First-principles data

PET-OMat-S (machine-learned potential) run on CdTe, (001) in-plane biaxial strain of +0.5% finished: E(ε) − E(0) = 0.183 meV/atom, average of the two in-plane principal stresses (tension taken as positive) = 0.168 GPa
PW91 run on YScAlN3 in P3m1, -3% biaxial strain parallel to (0001), zero out-of-plane strain finished: E(ε) − E(0) = 33.94 meV/atom, average of the two in-plane principal stresses (tension taken as positive) = -16.53 GPa
GFN1-xTB (tight binding) run on B3N2As in I-4m2, -3% [100] uniaxial strain, lateral dimensions fixed finished: E(ε) − E(0) = 14.91 meV/atom, longitudinal stress in uniaxial tension (+) or compression (−) = -20.00 GPa
MACE-MPA-0 (machine-learned potential) run on NiAs-type ScTe, uniaxial strain ∥ [0001]: -1.2% finished: E(ε) − E(0) = 0.526 meV/atom, longitudinal stress in uniaxial tension (+) or compression (−) = -0.565 GPa
LAK run on SnSi5 in I-4m2, (001) in-plane biaxial strain of +3% finished: E(ε) − E(0) = 19.60 meV/atom, average of the two in-plane principal stresses (tension taken as positive) = 4.444 GPa
rVV10 run on half-Heusler TiCoSb, (001) in-plane biaxial strain of -1.2% finished: E(ε) − E(0) = 4.810 meV/atom, average of the two in-plane principal stresses (tension taken as positive) = -3.538 GPa
vdW-DF-cx run on rhombohedral Sb, +2% biaxial strain parallel to (0001), zero out-of-plane strain finished: E(ε) − E(0) = 9.152 meV/atom, average of the two in-plane principal stresses (tension taken as positive) = 2.307 GPa
PBEsol run on LiZnP in F-43m, uniaxial strain ∥ [111]: -1.5% finished: E(ε) − E(0) = 1.658 meV/atom, longitudinal stress in uniaxial tension (+) or compression (−) = -2.158 GPa
PBE run on AlSb, uniaxial strain ∥ [110]: +3% finished: E(ε) − E(0) = 6.062 meV/atom, longitudinal stress in uniaxial tension (+) or compression (−) = 2.131 GPa
GFN1-xTB (tight binding) run on zinc-blende Si0.5Ge0.5, -1.5% biaxial strain parallel to (001), zero out-of-plane strain finished: E(ε) − E(0) = 5.870 meV/atom, average of the two in-plane principal stresses (tension taken as positive) = -2.817 GPa
PBE run on fluorite CdF2 in Fm-3m, uniaxial strain ∥ [001]: -2% finished: E(ε) − E(0) = 2.718 meV/atom, longitudinal stress in uniaxial tension (+) or compression (−) = -2.710 GPa
PET-OMAD-S (machine-learned potential) run on cubic KTaO3, -3.6% biaxial strain parallel to (001), zero out-of-plane strain finished: E(ε) − E(0) = 58.67 meV/atom, average of the two in-plane principal stresses (tension taken as positive) = -22.93 GPa
EAM (force field) run on B2 CoAl in Pm-3m, (001) in-plane biaxial strain of +0.8% finished: E(ε) − E(0) = 0.269 meV/atom, average of the two in-plane principal stresses (tension taken as positive) = 0.429 GPa
PET-OMat-S (machine-learned potential) run on B2 RuAl in Pm-3m, (111) in-plane biaxial strain of -1.5% finished: E(ε) − E(0) = 7.840 meV/atom, average of the two in-plane principal stresses (tension taken as positive) = -6.321 GPa
PBEsol+D3 run on BeTe in F-43m, +1.6% biaxial strain in the (001) plane finished: E(ε) − E(0) = 3.408 meV/atom, average of the two in-plane principal stresses (tension taken as positive) = 1.580 GPa
LDA run on marcasite-type FeSe2 in Pnnm, uniaxial strain ∥ [001]: +2% finished: E(ε) − E(0) = 4.272 meV/atom, longitudinal stress in uniaxial tension (+) or compression (−) = 4.562 GPa
MACE-MPA-0 (machine-learned potential) run on W in Im-3m, -2% biaxial strain in the (111) plane finished: E(ε) − E(0) = 24.02 meV/atom, average of the two in-plane principal stresses (tension taken as positive) = -12.39 GPa
PET-MAD-S 1.6 (machine-learned potential) run on Li2CN2 in I4/mmm, +1.8% shear, axes [100] and [001] finished: E(ε) − E(0) = 0.119 meV/atom, τ_shear = 0.168 GPa
SevenNet-0 (machine-learned potential) run on fluorite-type LaH2, (001) in-plane biaxial strain of +1% finished: E(ε) − E(0) = 0.596 meV/atom, average of the two in-plane principal stresses (tension taken as positive) = 0.643 GPa
PET-MAD-S 1.6 (machine-learned potential) run on hcp Ag, (0001) in-plane biaxial strain of -0.5% finished: E(ε) − E(0) = 0.443 meV/atom, average of the two in-plane principal stresses (tension taken as positive) = -0.826 GPa
PET-OMAD-S (machine-learned potential) run on zinc-blende SiC, uniaxial strain ∥ [001]: -1% finished: E(ε) − E(0) = 0.934 meV/atom, longitudinal stress in uniaxial tension (+) or compression (−) = -2.901 GPa
PBEsol run on 3R-AgInO2, (0001) in-plane biaxial strain of +1.2% finished: E(ε) − E(0) = 2.302 meV/atom, average of the two in-plane principal stresses (tension taken as positive) = 2.226 GPa
PET-OMAD-S (machine-learned potential) run on antifluorite Na2Se, (111) in-plane biaxial strain of +1% finished: E(ε) − E(0) = 0.733 meV/atom, average of the two in-plane principal stresses (tension taken as positive) = 0.443 GPa
RPBE run on C in Fd-3m, +1.6% [001] uniaxial strain, lateral dimensions fixed finished: E(ε) − E(0) = 4.514 meV/atom, longitudinal stress in uniaxial tension (+) or compression (−) = 16.08 GPa
PET-OMat-S (machine-learned potential) run on B2NAs in P-4m2, (001) in-plane biaxial strain of -1% finished: E(ε) − E(0) = 2.357 meV/atom, average of the two in-plane principal stresses (tension taken as positive) = -3.599 GPa
PET-OMAD-S (machine-learned potential) run on SnGeSi4 in I-4m2, (001) in-plane biaxial strain of +3% finished: E(ε) − E(0) = 12.99 meV/atom, average of the two in-plane principal stresses (tension taken as positive) = 3.016 GPa
modified Tersoff (force field) run on hexagonal diamond Si in P63/mmc, +1.5% uniaxial strain along [11-20], other dimensions held finished: E(ε) − E(0) = 2.789 meV/atom, longitudinal stress in uniaxial tension (+) or compression (−) = 2.953 GPa
RPBE run on ordered Sc0.5Ga0.5N in P3m1, (0001) in-plane biaxial strain of +3% finished: E(ε) − E(0) = 15.38 meV/atom, average of the two in-plane principal stresses (tension taken as positive) = 5.677 GPa
r2SCAN run on GaSb, (001) in-plane biaxial strain of -3.6% finished: E(ε) − E(0) = 22.93 meV/atom, average of the two in-plane principal stresses (tension taken as positive) = -3.794 GPa
MACE-MPA-0+D3(BJ) (machine-learned potential) run on ordered ZnS0.5Te0.5 in R3m, +2.25% biaxial strain parallel to (0001), zero out-of-plane strain finished: E(ε) − E(0) = 9.314 meV/atom, average of the two in-plane principal stresses (tension taken as positive) = 2.659 GPa
PET-OMAD-S (machine-learned potential) run on MgO in Fm-3m, +1.6% uniaxial strain along [001], other dimensions held finished: E(ε) − E(0) = 2.089 meV/atom, longitudinal stress in uniaxial tension (+) or compression (−) = 4.284 GPa
PBEsol run on AlB2-type TiB2 in P6/mmm, (0001) in-plane biaxial strain of +2% finished: E(ε) − E(0) = 13.92 meV/atom, average of the two in-plane principal stresses (tension taken as positive) = 12.90 GPa